{"compound": "hydroxylated α-Al2O3(0001) surface with 15.3 bridging OH groups per nm²", "system": "C atom (in C4H13AlNO; bonded to 2 H, N and C) of the adsorbed product of the step O-AlH2(NEtMe2)* + H2O → O-AlH(OH)(NEtMe2)* + H2 (earlier: AlH3(NEtMe2) binds at O-H and loses H as H2), surface coverage 0.73 nm⁻²", "method": "HSE06 ΔSCF on r²SCAN+rVV10 geometries", "remark": "not checked against measurements; the product may have lower forms", "core-level C 1s binding-energy shift (relative to C bonded to 2 H, N and C in gaseous AlH3(NEtMe2)) [eV]": -2.02}
{"compound": "dried amorphous SiO2 surface with strained, exposed Si and a free OH density of 1.4 nm⁻²", "system": "C atom (bonded to 3 H and C; 0.4 Å below the adsorbate-free surface's top heavy atom; one of 2 alike) of intact adsorbed AlEt3, surface coverage 0.69 nm⁻²", "method": "PBEsol ΔSCF on r²SCAN+rVV10 geometries", "remark": "not checked against measurements; one small patch, and a learned potential made the glass; the surface is metastable, as it has a lower form; at best metastable, as a reacted form is lower", "core-level C 1s binding-energy shift (relative to C bonded to 3 H and C in gaseous AlEt3) [eV]": -0.83}
{"compound": "hydroxylated monoclinic HfO2(-111), with 2.3 terminal OH, 2.3 bridging OH and 2.3 H2O per nm²", "system": "C atom (bonded to H, N and C; one of 2 alike) of intact adsorbed pyridine, coverage 0.76 per nm²", "method": "r²SCAN ΔSCF on r²SCAN+rVV10 geometries", "remark": "not checked against measurements", "core-level C 1s binding-energy shift (relative to C bonded to H, N and C in gaseous pyridine) [eV]": -0.28, "initial-state part of the C 1s shift (relative to C bonded to H, N and C in gaseous pyridine) [eV]": 0.99, "final-state (screening) part of the C 1s shift (relative to C bonded to H, N and C in gaseous pyridine) [eV]": -1.27}
{"compound": "β-N4Si3", "system": "C–Hf complex (C_Si–Hf_Si), charge 0, atom: C with 3 N at 1.35 to 1.40 Å, part of the defect", "method": "PBEsol ΔSCF on r²SCAN geometries", "remark": "such values missed their lab check; less sure, as charge may have moved towards the hole", "core-level C 1s binding-energy shift (relative to C on Si's site at charge 0) [eV]": -0.83}